| compound | symmetry | system | functional | remark | result |
|---|---|---|---|---|---|
| diffusion of the pair of substitutional Mn and a vacancy on Si sites along the (114)[1-10] symmetric tilt grain boundary in C11b MoSi2 | - | - | DFT (PBEsol) | not checked against measurements; a path might leave an antisite behind | activation energy for migration along [22-1] 5.47 eV; migration barrier along the easiest direction, referenced to bulk 1.45 eV; migration barrier in the easiest direction minus the bulk's, plus the segregation energy -2.84 eV |
| reaction Ta(N(CH3)2)5(NH2)* → Ta(HN(CH3)2)(N(CH3)2)4(NH)* on N-terminated ε-TaN(10-11) | - | - | rev-vdW-DF2 | this method missed its lab check; only an estimate, as no saddle converged; further bonds break past the saddle | intrinsic activation energy of the surface step, from the adsorbed reactant 1.33 eV |
| reaction Ti(CH3)Cl3* → Ti(CH2)Cl3* + H* on Al-terminated Al3Ti(110) precovered with 17.1 H per nm² | - | slab area 1.4 × 10⁻¹⁴ cm² per cell | harmonic transition-state theory on optB88-vdW//rev-vdW-DF2 | the same calculation in rev-vdW-DF2 missed its lab check on clean surfaces' barriers; the search may have missed a lower arrangement of the layer; a lower path may have been missed; may be too fast, as any rise to the separated fragments isn't counted | log10 kf(200 °C) in s⁻¹ 0.5; log10 kf(300 °C) in s⁻¹ 2.6; log10 kf(400 °C) in s⁻¹ 4.0 |
| otherwise clean (110)-oriented InSb surface | - | reaction CH3* + H* → CH4(g) (recombinative desorption) at two top atoms that face each other across a trough (In-CH3 and Sb-H), slab model with a 1.80 nm² lateral cell | r2SCAN+rVV10 | this method missed its lab check on barriers | forward activation energy 0.82 eV; reverse activation energy from the adsorbed products 2.08 eV |
| In-Ga-Zn oxide (amorphous, 2:3:1 metal atomic ratio) | - | O atom (bonded to 1 In and 2 Ga; 3.69 Å from the defect) at an O vacancy holding one H (charge +1; as H on metal; the missing O was bonded to 2 In, 1 Ga and 1 Zn; nearest metals Ga at 2.1 Å, In at 2.2 Å, Zn at 2.3 Å, In at 2.9 Å and Ga at 3.5 Å) | r2SCAN meta-GGA | such values missed their lab check; a learned potential made the glass | ¹⁷O QCC (C_Q) 5.22 MHz; quadrupolar asymmetry parameter ηQ 0.37 |
| Ca-doped polar orthorhombic (Pca2_1) HfO2 with Ca on 3.12% of cation sites, compensating vacancies on 1.56% and uncompensated vacancies on 1.56% of the O sites | - | zero external stress, one Hf31CaO62 SQS supercell, one domain, index 1 for the long axis and 3 for the polar axis, pointing along P relative to fluorite | r2SCAN+rVV10 | not checked against measurements | C44 92 GPa; C55 89 GPa; C66 126 GPa |
| HfO2 | Pca21 | La on Hf's site next to Si on Hf's site, charge 0, spin 1/2, about C1 symmetry, nucleus: Si with 4 O at 1.66 to 1.70 Å, part of the defect, 3.01 Å from the atom with the most spin | r2SCAN on HSE06 geometries | a lower, rearranged state exists; the electron may be partly the host's own | ∫(ρ↑ − ρ↓) dV over the atom's Voronoi cell -0.003 electrons |
| In-Ga-Zn oxide (amorphous, 1:4:1 metal atomic ratio) | - | O atom (neighbours Ga at 1.86 Å (which has 4 O), Ga at 1.87 Å (4 O), Zn at 2.32 Å (5 O), In at 2.42 Å (4 O); 3.23 Å from the defect) at an O vacancy (charge 0; the missing O was bonded to 1 In and 1 Ga; nearest metals Ga at 1.6 Å, In at 1.7 Å, Ga at 2.8 Å, Zn at 3.0 Å and Ga at 3.7 Å), broadening = 1 eV, energy calibrated to expt. ZnO peak | r2SCAN with half a core hole | such values missed their lab check; a learned potential made the glass | onset energy of the oxygen K-edge NEXAFS spectrum at the 0.25 Mb level 532.37 eV; centre of gravity of the oxygen K-edge X-ray absorption spectrum over 528–548 eV 538.73 eV; energy of the 1st of 3 peaks in the oxygen K-edge X-ray absorption spectrum 536.5 eV; position of the 2nd of 3 oxygen K-edge absorption peaks 538.0 eV; energy position of peak 3 of 3 in the O K-edge absorption spectrum 541.5 eV |
| reaction Ni(CH3NC(CH3)NCH2)(Me-amd)* → Ni(Me-amd)* + CH3NC(CH3)NCH2* on Ni(111) | - | Me-amd: N,N'-dimethylacetamidinate | harmonic transition-state theory on optB88-vdW//rev-vdW-DF2 | the same calculation in rev-vdW-DF2 missed its lab check on barriers; the barrier may be too low, as DFT didn't follow the whole path; DFT didn't follow the whole path | log10 kf(200 °C) in s⁻¹ 4.9; log10 kf(300 °C) in s⁻¹ 6.7; log10 kf(400 °C) in s⁻¹ 7.9; 300 °C reverse rate constant per site at unit coverages, log10(k/s⁻¹) 5.3 |
| diamond(100)-(2×1), with one H on each dimer atom | - | etch step (*C)2(*CH)CH + HF(g) → (*C)2CHF + *CH2 (HF breaking the C-C dimer bond), 1.01 nm² cell | RPBE//r2SCAN+rVV10 | r2SCAN+rVV10 missed its lab check on barriers | barrier height ΔE‡ above the adsorbed pre-reaction complex 2.80 eV; TS energy relative to isolated reactants 2.83 eV; energy barrier for the reverse reaction 0.74 eV |
| P substituting for Si at the (101) twin boundary in C54 TiSi2 | - | 1.24 solute atoms per nm², with a the shortest axis and c the longest | r2SCAN meta-GGA | the solute's site lies off the boundary plane | shortest P–Ti interatomic distance 2.48 Å; shortest P–Si interatomic distance 2.53 Å; Bader-analysis charge state of the phosphorus solute (negative = electrons gained) -1.21 e; grain boundary expansion relative to the clean boundary, measured along the boundary normal 0.00 Å |
| amorphous Sc2O3 | - | one triplet O2 molecule, at one cell's bottleneck, centred 1.96 Å from the nearest atom of the undisturbed glass, closest contact O to O 2.02 Å | rev-vdW-DF2 on r2SCAN+rVV10 geometries | not checked against measurements; a learned potential made the glass; bonds of the glass change; the search can miss sites where the gas takes an electron or reacts; for the intact gas, which may also react with the glass; the gas is partly an ion, which semilocal DFT favours; some of the gas's spin passes to the glass; a lower path may be missing | activation energy of permeability (peak of the lowest-barrier path across the glass, gas-phase reference) 4.06 eV; diffusion energy barrier ΔE_diff (top of the easiest pathway through the glass, with the lowest-energy site as zero) 2.73 eV |